With DFT-r2SCAN, we obtain for O_i in an a-HfO2 stack with TiN(001) electrodes on both sides (1.7 Å from the electrode's outer plane at interface 1, 8.6×10¹³ per cm²) (remark: one site in one model; the defect moves or rebonds away from this site; includes a wider rearrangement of the stack; only its sign was checked against measurements) a shift of the electron barrier (positive if the effective work function rises) of 0.25 eV.